Computed values

crystal, space group, case, method, result
intermetallic LiZrIrSn, F-43m, "temperature: 300, doping: 20", r2SCAN, "electron conductivity effective mass m*_c (n = 10²⁰ cm⁻³, T = 300 K) 2.33 m0; Fermi surface complexity factor at room temperature for an electron concentration of 10²⁰ cm⁻³ 5.2; n-type PF_max (best axis, 300 K, τ = 10 fs) 31.5 μW/(cm K²); hole conductivity effective mass m*_c (p = 10²⁰ cm⁻³, T = 300 K) 0.93 m0; Fermi surface complexity factor at room temperature for a hole concentration of 10²⁰ cm⁻³ 5.2; peak thermoelectric power factor (PF) for holes along the most favourable axis at room temperature with a constant relaxation time of 10 fs 28.3 μW/(cm K²)"
intermetallic CsRb4AuSn4, I-4, "temperature: 300, doping: 20", r2SCAN, "electron conductivity effective mass m*_c (n = 10²⁰ cm⁻³, T = 300 K) 0.83 m0; Fermi surface complexity factor at room temperature for an electron concentration of 10²⁰ cm⁻³ 3.5; power factor S²σ at optimal electron doping at room temperature for a relaxation time of 10 fs 12.6 μW/(cm K²); n-type PF_max (best axis, 300 K, τ = 10 fs) 23.0 μW/(cm K²); n-type PF_best/PF_worst at room temperature and the optimal doping for the best axis 3.1; hole conductivity effective mass m*_c (p = 10²⁰ cm⁻³, T = 300 K) 1.87 m0"
chalcopyrite CuGaTe2, I-42d, "temperature: 300, doping: 20", r2SCAN with spin-orbit coupling, "electron conductivity effective mass m*_c (n = 10²⁰ cm⁻³, T = 300 K) 0.28 m0; power factor S²σ at optimal electron doping at room temperature for a relaxation time of 10 fs 8.7 μW/(cm K²); n-type PF_max (best axis, 300 K, τ = 10 fs) 9.3 μW/(cm K²); hole conductivity effective mass m*_c (p = 10²⁰ cm⁻³, T = 300 K) 0.47 m0; p-type PF_max (300 K, τ = 10 fs) 5.0 μW/(cm K²); peak thermoelectric power factor (PF) for holes along the most favourable axis at room temperature with a constant relaxation time of 10 fs 5.0 μW/(cm K²)"
intermetallic Ca2Pb, Fm-3m, "temperature: 300, doping: 20", r2SCAN, "electron conductivity effective mass m*_c (n = 10²⁰ cm⁻³, T = 300 K) 0.50 m0; Fermi surface complexity factor at room temperature for an electron concentration of 10²⁰ cm⁻³ 2.5; n-type PF_max (best axis, 300 K, τ = 10 fs) 7.5 μW/(cm K²); hole conductivity effective mass m*_c (p = 10²⁰ cm⁻³, T = 300 K) 1.00 m0; Fermi surface complexity factor at room temperature for a hole concentration of 10²⁰ cm⁻³ 4.5; peak thermoelectric power factor (PF) for holes along the most favourable axis at room temperature with a constant relaxation time of 10 fs 19.2 μW/(cm K²)"
PbBiO2I, P4/mmm, "temperature: 300, doping: 20", r2SCAN with spin-orbit coupling, "electron conductivity effective mass m*_c (n = 10²⁰ cm⁻³, T = 300 K) 0.44 m0; power factor S²σ at optimal electron doping at room temperature for a relaxation time of 10 fs 3.6 μW/(cm K²); n-type PF_max (best axis, 300 K, τ = 10 fs) 5.4 μW/(cm K²); hole conductivity effective mass m*_c (p = 10²⁰ cm⁻³, T = 300 K) 1.20 m0; p-type PF_max (300 K, τ = 10 fs) 11.2 μW/(cm K²); peak thermoelectric power factor (PF) for holes along the most favourable axis at room temperature with a constant relaxation time of 10 fs 16.7 μW/(cm K²)"
BaCaSn, Pnma, "temperature: 300, doping: 20", r2SCAN, "electron conductivity effective mass m*_c (n = 10²⁰ cm⁻³, T = 300 K) 0.41 m0; Fermi surface complexity factor at room temperature for an electron concentration of 10²⁰ cm⁻³ 1.1; n-type PF_max (best axis, 300 K, τ = 10 fs) 6.2 μW/(cm K²); hole conductivity effective mass m*_c (p = 10²⁰ cm⁻³, T = 300 K) 0.99 m0; Fermi surface complexity factor at room temperature for a hole concentration of 10²⁰ cm⁻³ 2.1; peak thermoelectric power factor (PF) for holes along the most favourable axis at room temperature with a constant relaxation time of 10 fs 13.8 μW/(cm K²)"
potassium silver telluride KAgTe, P4/nmm, "temperature: 300, doping: 20", r2SCAN with spin-orbit coupling, "electron conductivity effective mass m*_c (n = 10²⁰ cm⁻³, T = 300 K) 0.27 m0; power factor S²σ at optimal electron doping at room temperature for a relaxation time of 10 fs 1.6 μW/(cm K²); n-type PF_max (best axis, 300 K, τ = 10 fs) 1.7 μW/(cm K²); hole conductivity effective mass m*_c (p = 10²⁰ cm⁻³, T = 300 K) 0.69 m0; p-type PF_max (300 K, τ = 10 fs) 5.7 μW/(cm K²); peak thermoelectric power factor (PF) for holes along the most favourable axis at room temperature with a constant relaxation time of 10 fs 8.5 μW/(cm K²)"
RaTe2, C2/c, "temperature: 300, doping: 20", r2SCAN, "electron conductivity effective mass m*_c (n = 10²⁰ cm⁻³, T = 300 K) 0.17 m0; Fermi surface complexity factor at room temperature for an electron concentration of 10²⁰ cm⁻³ 51.7; n-type PF_max (best axis, 300 K, τ = 10 fs) 203.0 μW/(cm K²); hole conductivity effective mass m*_c (p = 10²⁰ cm⁻³, T = 300 K) 1.15 m0; Fermi surface complexity factor at room temperature for a hole concentration of 10²⁰ cm⁻³ 3.5; peak thermoelectric power factor (PF) for holes along the most favourable axis at room temperature with a constant relaxation time of 10 fs 31.7 μW/(cm K²)"